DFT results

Task: estimate the HSE06 on r2SCAN geometries result for an In atom (bonded to 5 O and 1 H; to 6 O without the defect; 1.92 Å from the defect) at an O vacancy holding two H (charge 0; as two H on metals; the missing O was bonded to 4 In; nearest metals In at 2.1 Å, In at 2.3 Å, In at 2.3 Å, In at 2.5 Å and Zn at 3.5 Å) in a-InGaZnO₄ at a low density of 5.53 g/cm³ (remark: such values missed their lab check, which had only other elements; a learned potential made the glass; the structure isn't a minimum in HSE06).
Answer: quadrupole coupling constant C_Q of ¹¹⁵In 154 MHz